DFT results

Formula; System; Functional; Remark; Fermi level above the 4H-SiC VBM at which charge states +2 and +1 have equal formation energy [eV]; Fermi level above the 4H-SiC VBM at which charge states +1 and 0 have equal formation energy [eV]
Si-site vacancy close to the SiO₂/4H-SiC interface, model 3 with SiO₂ on both polar faces; 5.8 Å inside 4H-SiC from interface 1, where its Si face (0001) meets SiO₂, site bonded to 4 C; TASK; "one site in one model; the defect moves or rebonds away from this site; includes a wider rearrangement of the stack; the same calculation in HSE06 missed its lab check"; 1.10; 1.86